crystal & space group & system & functional & remark & result \\
\hline
amorphous InGaZnO$_{4}$ & - & O atom (bonded to 1 In, 1 Ga and 2 Zn; 2.94 Å from the defect) at interstitial H (charge -1; as a hydroxyl; nearest metals Zn at 2.6 Å, Zn at 2.7 Å, In at 2.7 Å, Ga at 3.1 Å and Ga at 3.3 Å) & r2SCAN & not checked against measurements; a learned potential made the glass; metals trap two of the electrons, and in HSE06 such forms are almost never as stable as charge +1; includes a lasting rearrangement of the glass; without the cell's charged background, about 0.2 eV higher per unit of positive charge; with the core hole its sign may differ & O 1s binding energy shift in the initial-state approximation, relative to the O mean in the pristine film 0.05 eV; initial-state O 1s core-level binding energy shift relative to the same atom in the defect-free structure 0.27 eV \\
a-InGaO (In:Ga = 1:1) & - & O atom (bonded to 3 In and 1 Ga; 3.43 Å from the defect) at interstitial H (charge +1; as a hydroxyl; nearest metals Ga at 2.4 Å, In at 2.6 Å, Ga at 2.9 Å, In at 3.0 Å and In at 3.2 Å) & LAK on r²SCAN geometries & such values missed their lab check; a learned potential made the glass & oxygen-17 quadrupolar coupling C_Q 3.20 MHz \\
O-deficient, Gd-doped monoclinic HfO$_{2}$ (P21/c), 12.5% of cation sites holding Gd and 3.12% of O sites empty for charge neutrality & - & σ = 0, single SQS configuration, Hf$_{28}$Gd$_{4}$O$_{62}$ & LDA & - & ⟨ε^S⟩, static relative permittivity 17.4; ε$_{min}$^S (static, smallest principal value) 14.9; intermediate principal clamped static permittivity ε^S 17.8; largest principal static relative permittivity ε^S 19.4 \\
the reaction Ta(NH2)Cl4* → Ta(HCl)(NH)Cl3* on N-terminated ε-TaN(10-11) & - & - & harmonic transition-state theory on rev-vdW-DF2 & this method missed its lab check on barriers; a bond is so stretched that an adsorbate may be little more than its pieces; the barrier may be far too high, as the path may not begin at the reactant's lowest pose & base-10 logarithm of the forward reaction rate constant in s⁻¹ at 200 °C -3.2; base-10 logarithm of the forward reaction rate constant in s⁻¹ at 300 °C -0.2; base-10 logarithm of the forward reaction rate constant in s⁻¹ at 400 °C 1.8 \\
hydroxylated (0001) surface of α-Al$_{2}$O$_{3}$ with a bridging OH density of 15.3 nm⁻² & - & Hf atom (bonded to 4 F, and to 3 O of the surface) of intact adsorbed HfF4, surface coverage 0.73 nm⁻² & r²SCAN ΔSCF on r²SCAN+rVV10 geometries & its lab check passed, but had no case like this; its calibration, in a metal, may not carry over; less sure for a transition metal in a compound & Hf 4f7/2 BE (vs. E$_{vac}$ of the adsorbate-free surface, one-point calibration to experiment) 20.85 eV \\
amorphous multicomponent oxide with In, Ga and Zn cations in a mole ratio of 1:3:2 & - & Zn atom (neighbours O at 1.91, 1.97, 2.00 and 2.31 Å; nearest metal Ga at 2.82 Å; 2.06 Å from the defect) at an O vacancy (charge +1; the missing O was bonded to 2 Ga and 1 Zn; nearest metals Ga at 1.8 Å, Ga at 1.8 Å, Zn at 2.1 Å, Ga at 2.9 Å and Zn at 3.5 Å) & r2SCAN & not checked against measurements; a learned potential made the glass; the isotropic part lacks core polarization; this form is never the stable one in HSE06 & isotropic value of the ⁶⁷Zn hyperfine A tensor -10.8 MHz; smallest-magnitude principal value of the ⁶⁷Zn hyperfine tensor -3.0 MHz; ⁶⁷Zn HFC tensor principal value of intermediate magnitude -14.3 MHz; ⁶⁷Zn hyperfine tensor eigenvalue of greatest magnitude -15.1 MHz \\
beta-Si$_{3}$N$_{4}$ & - & Ti$_{\mathrm{Si}}$-H$_{\mathrm{i}}$ associate, charge 0, spin 1/2, about Cs symmetry, nucleus: N with 2 Si at 1.67 Å and 1 Ti at 1.91 Å, 1.91 Å from the atom with the most spin & r²SCAN on HSE06 geometries & in a test radical the isotropic part was over 25% off the all-electron value & a$_{iso}$(¹⁴N) -3.26 MHz; ¹⁴N dipolar HFCC A$_{dip}$ (A∥ = A$_{iso}$ + 2A_dip) 1.07 MHz \\
rhombohedral YOF & R-3m & C$_{\mathrm{Y}}$ center, atoms exchanged with reservoirs of the pure elements & r²SCAN with HSE06 band edges & not checked against measurements & formation energy ΔE$_{f}$ with the Fermi level at the center of the bandgap 9.22 eV; ground-state defect charge for E$_{F}$ − E$_{V}$ = E$_{g}$/2 1 e \\
the reaction N2H4* → NH2NH* + H* on Mo(110) precovered with 2.7 CH2CHCH2 per nm² & - & 1.12 nm² cell & harmonic transition-state theory on rev-vdW-DF2 & this method missed its lab check on clean surfaces' barriers & base-10 logarithm of the forward reaction rate constant in s⁻¹ at 200 °C 9.5; base-10 logarithm of the forward reaction rate constant in s⁻¹ at 300 °C 10.1; base-10 logarithm of the forward reaction rate constant in s⁻¹ at 400 °C 10.6; log10 of the reverse rate constant in s⁻¹ at 300 °C, per site at unit coverages -3.3 \\
V_O defect in amorphous In-Ga oxide, In/Ga = 1/5 & - & model 7 (180 atoms/cell) & HISS + transition-state theory with r²SCAN prefactors & a learned potential made the glass; not checked against measurements & log10 D (cm²/s) at 100 °C, E$_{F}$ at the CBM, with trapping in charge state 0 -25.4; log10 D (cm²/s) at 200 °C, E$_{F}$ at the CBM, with trapping in charge state 0 -20.0; log10 D (cm²/s) at 300 °C, E$_{F}$ at the CBM, with trapping in charge state 0 -16.6; log10 D (cm²/s) at 400 °C, E$_{F}$ at the CBM, with trapping in charge state 0 -14.2 \\
clean (110) surface of RuAl & - & Mo atom (in Cl3MoO; bonded to O and 3 Cl, and to 2 Ru of the surface) of reacted MoOCl4 (split into Cl3MoO (on Al and Ru) and Cl (on Al and Ru)), surface coverage 1.00 nm⁻² & r²SCAN+rVV10 & other products may be lower & length of the Mo–O bond 1.79 Å; shortest Mo-Cl bond distance 2.30 Å; distance from Mo to its farthest bonded Cl neighbor 2.79 Å; min. Mo-Ru bond length (to surface) 2.30 Å; maximum bond length r$_{max}$(Mo–Ru_surf) 2.90 Å; Δz above the uppermost heavy atom of the adsorbate-free surface 2.0 Å \\
one-OH-one-H-per-dimer Si(100)-(2×1) with all OH on the same side of the row & - & etch step (*Si)2(*SiH)Si(OH) + H2O(g) → (*Si)2Si(OH)2 + *SiH2 (H2O breaking the Si-Si dimer bond), in-plane supercell area: 1.18 nm2 & ωB97M-V//r²SCAN+rVV10 with a CCSD(T) cluster correction & not checked against measurements & initial-state adsorption energy E$_{ads}$ (negative values indicate binding) -0.60 eV; product energy with respect to the separated reactants -1.03 eV \\
clean Al(100) surface & - & recoil ejection of Al from the surface, kick 50° from the outward normal at a random open azimuth to the Al atom, which has 8 Al-Al bonds to the surface and is outermost, 1.27 nm² cell at 0 K & RPBE on r²SCAN geometries & the same calculation in r2SCAN missed its lab check on differences between elements' cohesive energies & energy required to fully detach neutral Al without re-optimisation of any atomic positions 3.66 eV \\
I atom transfer from adsorbed WOI$_{4}$ to the Si-terminated (112) surface of tetragonal WSi$_{2}$, leaving WOI$_{3}$* & - & - & RPBE//rev-vdW-DF2 & this method puts whole depositions too far uphill; the surface itself rearranges & reaction energy E$_{rxn}$, non-interacting separate adsorbates -0.82 eV \\
Ir & Fm-3m & Fe$_{\mathrm{Ir}}$ center & r2SCAN & - & net Bader charge of iron 0.86 e; Fe site moment, m(Fe) 3.18 μ_B; trace of the relaxation volume tensor -1.5 Å3; minimum Fe-Ir distance 2.70 Å \\
solid Er(C11H20NO2)3 (C11H20NO2 has SMILES COCCN=C(C)C=C([O-])C(C)(C)C) & - & molecular crystal, space group P-1, Z = 2 in the primitive cell & rev-vdW-DF2 & - & average erbium–oxygen bond length 2.261 Å; average erbium–nitrogen bond length 2.453 Å; nearest C–H distance between neighboring molecules 2.71 Å; shortest intermolecular H···H distance 2.22 Å; nearest O–H distance between neighboring molecules 2.59 Å \\